Within rev-vdW-DF2, the reaction Ni(Cp)* → Ni* + (Cp)* on Al/Ni-terminated NiAl(110) precovered with 12.8 Al per nm² (0.94 nm² cell) (remark: this method missed its lab check on clean surfaces' barriers; the surface itself rearranges; the barrier may be too high, as the path starts above the reactants' lowest state; the saddle is mainly another motion than the bond's breaking) is found to have a reverse E_a relative to isolated adsorbed products of 1.14 eV.
Within RPBE//rev-vdW-DF2, the reaction C2H2* → 2 CH* on Ir(111) precovered with 16.5 Si per nm² (1.03 nm² cell) (remark: the surface itself rearranges; the layer rearranges into a lower form than its reference; the layer has a lower arrangement that the search missed; the layer is metastable) is found to have a reverse E_a relative to isolated adsorbed products of 2.92 eV.
Within optB88-vdW//rev-vdW-DF2, H2 dissociation (H2* → 2 H*) on Mo(110) with 2.7 preadsorbed N(CH3)2 per nm² (1.12 nm² cell) (remark: the same calculation in rev-vdW-DF2 missed its lab check on clean surfaces' barriers; the top lies below the separated reactants or products) is found to have a reverse E_a relative to isolated adsorbed products of 1.09 eV, an apparent activation energy relative to the gas-phase reactant of -0.36 eV and a transition-state destabilization relative to the clean surface, both energies referenced to the gas (positive = less stable) of -0.09 eV.
the reaction Al(CH3)3* → Al(CH3)2* + CH3* on Al-terminated θ-CuAl2(001) precovered with 15.7 Al per nm² (1.46 nm² cell) was studied in optB88-vdW//rev-vdW-DF2 (remark: the same calculation in rev-vdW-DF2 missed its lab check on clean surfaces' barriers; the surface itself rearranges), where its reverse E_a relative to isolated adsorbed products equals 0.38 eV, its apparent activation energy relative to the gas-phase reactant equals -0.91 eV and its transition-state destabilization relative to the clean surface, both energies referenced to the gas (positive = less stable) equals -0.11 eV.
Ru(PF3)5* dissociation into Ru(PF3)4* and PF3* on O-precovered Ru(0001) (7.5 O/nm²) (1.59 nm² cell) was studied in r2SCAN+rVV10//rev-vdW-DF2 (remark: the same calculation in rev-vdW-DF2 missed its lab check on clean surfaces' barriers; an adsorbed state may be short-lived), where its reverse E_a relative to isolated adsorbed products equals 2.78 eV.
the TiSi2(111) surface reaction SiH4* → SiH3* + H* (C54 structure, Si-terminated slab, 17.6 at./nm² of preadsorbed Ti) (1.36 nm² cell) was studied in rev-vdW-DF2 (remark: this method missed its lab check on clean surfaces' barriers; the program warned about an electronic state; an adsorbed state may be short-lived; the saddle is mainly another motion than the bond's breaking), where its reverse E_a relative to isolated adsorbed products equals 2.55 eV.
Within optB88-vdW//rev-vdW-DF2, the reaction SiI4* → SiI3* + I* on Si-terminated tetragonal MoSi2(112) precovered with 7.3 Si per nm² (1.24 nm² cell) (remark: the same calculation in rev-vdW-DF2 missed its lab check on clean surfaces' barriers; the surface itself rearranges; the layer rearranges into a lower form than its reference; the search may have missed a lower arrangement of the layer) is found to have a reverse E_a relative to isolated adsorbed products of 1.59 eV.
the reaction RhH(PF3)4* → RhH(PF3)3* + PF3* on Rh(111) precovered with 5.1 P per nm² (1.57 nm² cell) was studied in RPBE//rev-vdW-DF2 (remark: the surface itself rearranges), where its reverse E_a relative to isolated adsorbed products equals 1.38 eV.
Within RPBE//rev-vdW-DF2, the reaction Si3H8* → SiH3SiHSiH3* + H* on Si-terminated CoSi2(111) precovered with 16.1 Si per nm² (1.12 nm² cell) is found to have a reverse E_a relative to isolated adsorbed products of 1.53 eV and an apparent activation energy relative to the gas-phase reactant of 0.94 eV.
Within rev-vdW-DF2, Cl loss from adsorbed SiCl2 to give SiCl* and Cl* on the Co/Si termination of CoSi(100) after preadsorption of 10.2 O atoms nm⁻² (1.17 nm² cell) (remark: this method missed its lab check on clean surfaces' barriers; the surface itself rearranges; the layer rearranges into a lower form than its reference; an adsorbed state may be short-lived; the layer has a lower arrangement that the search missed; the saddle has no imaginary mode on a rigid slab; may include a further rebuilding of the surface) is found to have a reverse E_a relative to isolated adsorbed products of 0.72 eV.